According to LAK on r²SCAN geometries, an O atom (bonded to 2 In, 1 Ga and 1 Zn at 1.88 to 2.35 Å) in non-crystalline In–Ga–Zn oxide with [In]:[Ga]:[Zn] = 2:1:2 (pristine structure from quench run 2) (remark: such values missed their lab check; a learned potential made the glass) has an electric quadrupole coupling constant C_Q of the O-17 nucleus of -3.76 MHz. According to HSE06 on r²SCAN geometries, an O atom (bonded to 2 Ga and 1 Zn; 3.53 Å from the defect) at interstitial H (charge +1; as a hydroxyl; nearest metals Ga at 2.5 Å, Zn at 2.5 Å, Zn at 2.5 Å, Zn at 2.6 Å and Ga at 3.0 Å) in amorphous InGaZnO<sub>4</sub> (a-InGaZnO<sub>4</sub>) (remark: such values missed their lab check; a learned potential made the glass) has an electric quadrupole coupling constant C_Q of the O-17 nucleus of 5.33 MHz. At the DFT (r2SCAN) level, an O atom (neighbours Zn at 2.00 Å (which has 5 O), In at 2.10 Å (5 O), In at 2.23 Å (5 O), In at 2.26 Å (6 O); 2.58 Å from the defect) at an O vacancy holding two H (charge 0; as two H on metals; the missing O was bonded to 3 In; nearest metals In at 2.0 Å, In at 2.2 Å, In at 2.3 Å, Ga at 3.0 Å and Zn at 3.1 Å) in non-crystalline In–Ga–Zn oxide with [In]:[Ga]:[Zn] = 4:2:3 (remark: such values missed their lab check; a learned potential made the glass; the sign means little, as η is near 1) shows an electric quadrupole coupling constant C_Q of the O-17 nucleus of -1.60 MHz and a quadrupolar asymmetry of 0.89. At the HSE06 on r²SCAN geometries level, an O atom (bonded to 3 In and 1 Ga at 1.82 to 2.52 Å) in amorphous In-Ga-Zn oxide (In:Ga:Zn = 5:1:6) (defect-free, quenched sample 1) (remark: such values missed their lab check; a learned potential made the glass) shows an electric quadrupole coupling constant C_Q of the O-17 nucleus of -4.16 MHz. At the HSE06 on r²SCAN geometries level, an O atom (bonded to 4 In; 3.34 Å from the defect) at interstitial H (charge -1; as H on metal; nearest metals In at 1.9 Å, In at 2.0 Å, In at 2.8 Å, In at 2.8 Å and In at 3.3 Å) in amorphous In2O3 (remark: such values missed their lab check; a learned potential made the glass; usually not the lowest form at this charge) shows an electric quadrupole coupling constant C_Q of the O-17 nucleus of 2.20 MHz. At the HSE06 on r²SCAN geometries level, an O atom (bonded to 3 Ga; 3.19 Å from the defect) at interstitial H (charge +1; as a hydroxyl; nearest metals Ga at 2.4 Å, Ga at 2.5 Å, Ga at 3.0 Å, Ga at 3.3 Å and Ga at 3.4 Å) in amorphous Ga<sub>2</sub>O<sub>3</sub> (a-Ga<sub>2</sub>O<sub>3</sub>) (remark: such values missed their lab check; a learned potential made the glass) shows an electric quadrupole coupling constant C_Q of the O-17 nucleus of 5.67 MHz. At the LAK on r²SCAN geometries level, an O atom (bonded to 2 Ga and 1 Zn at 1.81 to 1.99 Å) in non-crystalline In–Ga–Zn oxide with [In]:[Ga]:[Zn] = 1:4:1 (pristine structure from quench run 1) (remark: such values missed their lab check; a learned potential made the glass) shows an electric quadrupole coupling constant C_Q of the O-17 nucleus of 4.67 MHz. At the DFT (r2SCAN) level, an O atom (bonded to 2 Ga and 1 Zn; 3.54 Å from the defect) at an O vacancy holding one H (charge +1; as H on metal; the missing O was bonded to 1 In, 1 Ga and 1 Zn; nearest metals Ga at 1.8 Å, In at 2.1 Å, Zn at 2.5 Å, Ga at 2.8 Å and Zn at 3.4 Å) in non-crystalline In–Ga–Zn oxide with [In]:[Ga]:[Zn] = 1:2:1 (remark: such values missed their lab check; a learned potential made the glass) shows an electric quadrupole coupling constant C_Q of the O-17 nucleus of 5.11 MHz and a quadrupolar asymmetry of 0.51. According to HSE06 on r²SCAN geometries, an O atom (bonded to 3 In and 1 Zn at 2.05 to 2.23 Å) in amorphous In-Ga-Zn oxide (In:Ga:Zn = 2:1:1) (defect-free, quenched sample 7) (remark: such values missed their lab check; a learned potential made the glass) has an electric quadrupole coupling constant C_Q of the O-17 nucleus of 3.13 MHz. According to LAK on r²SCAN geometries, an O atom (bonded to 2 In and 2 Zn; 3.69 Å from the defect) at interstitial H (charge -1; as a hydroxyl; nearest metals Zn at 2.2 Å, Zn at 2.3 Å, In at 2.5 Å, Zn at 2.7 Å and Zn at 2.9 Å) in non-crystalline In–Ga–Zn oxide with [In]:[Ga]:[Zn] = 1:1:4 (remark: such values missed their lab check; a learned potential made the glass; metals trap two of the electrons, and in HSE06 such forms are almost never as stable as charge +1; includes a lasting rearrangement of the glass) has an electric quadrupole coupling constant C_Q of the O-17 nucleus of 2.96 MHz. According to DFT (r2SCAN), an O atom (bonded to 1 In, 1 Ga and 1 Zn at 1.80 to 2.11 Å) in non-crystalline In–Ga–Zn oxide with [In]:[Ga]:[Zn] = 2:2:1 (pristine structure from quench run 2) (remark: such values missed their lab check; a learned potential made the glass) has an electric quadrupole coupling constant C_Q of the O-17 nucleus of 5.94 MHz and a quadrupolar asymmetry of 0.25. At the r²SCAN with semicore states level, an O atom (bonded to 2 Ga and 1 Zn at 1.84 to 1.94 Å) in non-crystalline In–Ga–Zn oxide with [In]:[Ga]:[Zn] = 2:3:1 (pristine structure from quench run 1) (remark: such values missed their lab check; a learned potential made the glass) shows an electric quadrupole coupling constant C_Q of the O-17 nucleus of 4.71 MHz. According to DFT (r2SCAN), an O atom (bonded to 3 In; 2.57 Å from the defect) at interstitial H (charge -1; as a hydroxyl; nearest metals In at 2.6 Å, In at 2.8 Å, In at 2.8 Å, In at 2.9 Å and Ga at 3.0 Å) in amorphous In-Ga mixed oxide with a molar In-to-Ga ratio of 3:1 (remark: such values missed their lab check; a learned potential made the glass; the structure isn't a minimum in HSE06; it may ionize in a larger cell; metals trap two of the electrons, and in HSE06 such forms are almost never as stable as charge +1; includes a lasting rearrangement of the glass) has an electric quadrupole coupling constant C_Q of the O-17 nucleus of 5.32 MHz and a quadrupolar asymmetry of 0.45. At the HSE06 on r²SCAN geometries level, an O atom (bonded to 3 Ga; 3.25 Å from the defect) at an O vacancy holding two H (charge 0; as two H on metals; the missing O was bonded to 3 Ga; nearest metals Ga at 2.0 Å, Ga at 2.0 Å, Ga at 2.5 Å, Ga at 3.2 Å and Ga at 3.6 Å) in amorphous In-Ga oxide (In:Ga = 1:5) (remark: such values missed their lab check; a learned potential made the glass) shows an electric quadrupole coupling constant C_Q of the O-17 nucleus of 4.12 MHz. At the HSE06 on r²SCAN geometries level, an O atom (bonded to 4 In; 2.78 Å from the defect) at interstitial H (charge +1; as a hydroxyl; nearest metals In at 2.4 Å, In at 2.6 Å, In at 2.8 Å, In at 2.9 Å and In at 3.4 Å) in amorphous In-Ga-Zn oxide (In:Ga:Zn = 3:1:2) (remark: such values missed their lab check; a learned potential made the glass) shows an electric quadrupole coupling constant C_Q of the O-17 nucleus of 1.94 MHz. According to HSE06 on r²SCAN geometries, an O atom (bonded to 2 Ga and 1 Zn; 3.23 Å from the defect) at an O vacancy holding one H (charge -1; as H on metal; the missing O was bonded to 3 Ga; nearest metals Ga at 1.5 Å, Ga at 1.7 Å, Ga at 1.9 Å, Ga at 3.3 Å and Ga at 3.5 Å) in amorphous Ga-Zn mixed oxide with a molar Ga-to-Zn ratio of 5:1 (remark: such values missed their lab check; a learned potential made the glass; metals trap two of the electrons, and in HSE06 such forms are almost never as stable as charge +1) has an electric quadrupole coupling constant C_Q of the O-17 nucleus of 3.59 MHz. According to r²SCAN with semicore states, an O atom (bonded to 3 In at 2.09 to 2.12 Å) in amorphous In-Zn mixed oxide with a molar In-to-Zn ratio of 1:1 (pristine structure from quench run 2) (remark: such values missed their lab check; a learned potential made the glass) has an electric quadrupole coupling constant C_Q of the O-17 nucleus of 4.31 MHz. At the LAK on r²SCAN geometries level, an O atom (neighbours Zn at 1.94 Å (which has 4 O), Zn at 2.05 Å (5 O), In at 2.09 Å (5 O), In at 2.24 Å (5 O); 2.53 Å from the defect) at interstitial H (charge -1; as H on metal; nearest metals Zn at 1.6 Å, Zn at 1.8 Å, In at 2.2 Å, Zn at 2.6 Å and Zn at 3.4 Å) in amorphous In-Zn mixed oxide with a molar In-to-Zn ratio of 1:3 (remark: such values missed their lab check; a learned potential made the glass; usually not the lowest form at this charge; includes a lasting rearrangement of the glass) shows an electric quadrupole coupling constant C_Q of the O-17 nucleus of -2.19 MHz and a quadrupolar asymmetry of 0.33. According to HSE06 on r²SCAN geometries, an O atom (bonded to 3 In and 1 Ga at 1.87 to 2.26 Å) in amorphous In-Ga mixed oxide with a molar In-to-Ga ratio of 2:1 (pristine structure from quench run 1) (remark: such values missed their lab check; a learned potential made the glass) has an electric quadrupole coupling constant C_Q of the O-17 nucleus of -3.02 MHz. At the LAK on r²SCAN geometries level, an O atom (bonded to 4 In at 2.12 to 2.17 Å) in amorphous In-Ga-Zn oxide (In:Ga:Zn = 5:1:3) (defect-free, quenched sample 4) (remark: such values missed their lab check; a learned potential made the glass) shows an electric quadrupole coupling constant C_Q of the O-17 nucleus of -1.28 MHz. According to HSE06 on r²SCAN geometries, an O atom (bonded to 3 In and 1 Ga; 2.70 Å from the defect) at an O vacancy (charge 0; the missing O was bonded to 3 In and 1 Ga; nearest metals Ga at 1.7 Å, In at 2.0 Å, In at 2.5 Å, In at 2.7 Å and In at 3.2 Å) in amorphous In-Ga oxide (In:Ga = 1:1) (remark: such values missed their lab check; a learned potential made the glass; it may ionize in a larger cell; the sign means little, as η is near 1) has an electric quadrupole coupling constant C_Q of the O-17 nucleus of 2.09 MHz. According to DFT (r2SCAN), an O atom (bonded to 3 In and 1 Ga at 1.87 to 2.51 Å) in non-crystalline In–Ga–Zn oxide with [In]:[Ga]:[Zn] = 3:1:1 (pristine structure from quench run 2) (remark: such values missed their lab check; a learned potential made the glass) has an electric quadrupole coupling constant C_Q of the O-17 nucleus of 3.25 MHz and a quadrupolar asymmetry of 0.64. At the LAK on r²SCAN geometries level, an O atom (bonded to 3 Ga; 2.93 Å from the defect) at an O vacancy holding one H (charge +1; as H on metal; the missing O was bonded to 2 Ga and 2 Zn; nearest metals Ga at 1.8 Å, Zn at 2.0 Å, Ga at 2.5 Å, Zn at 2.7 Å and Zn at 2.9 Å) in amorphous Ga-Zn mixed oxide with a molar Ga-to-Zn ratio of 1:1 (remark: such values missed their lab check; a learned potential made the glass) shows an electric quadrupole coupling constant C_Q of the O-17 nucleus of 4.89 MHz. According to DFT (r2SCAN), an O atom (bonded to 1 In and 3 Zn; 3.74 Å from the defect) at interstitial H (charge -1; as a hydroxyl; nearest metals Zn at 2.5 Å, Zn at 2.5 Å, Zn at 2.6 Å, Zn at 2.6 Å and In at 2.7 Å) in amorphous In-Zn mixed oxide with a molar In-to-Zn ratio of 1:2 (remark: such values missed their lab check; a learned potential made the glass; it may ionize in a larger cell; metals trap two of the electrons, and in HSE06 such forms are almost never as stable as charge +1) has an electric quadrupole coupling constant C_Q of the O-17 nucleus of -3.39 MHz and a quadrupolar asymmetry of 0.14.